When Si substituting for As in BaZrAs2O8 (P-3) (1 in 6) is calculated with PET-OMat-S (machine-learned potential), the ΔE_sub is -3.28 eV. We ran DFT-LDA on MgInSiN3 (Cc, no. 9) and found that its V/N is 11.9 Å^3/atom. When the Sc5GeTe4 (100) surface (I4/m, no. 87) (4.6 Å slab) is calculated with DFT-LDA, the computed band gap E_g is 0.00 eV. We ran PET-OMat-S (machine-learned potential) on TaPd3 (P63/mmc, no. 194) and found that its C44 is 60.99 GPa, its ν (Hill average) is 0.324, its longitudinal acoustic velocity (polycrystalline average) is 4.911 km/s, its v_t (polycrystal) is 2.506 km/s and its elastic Debye temperature θ_D is 335.1 K.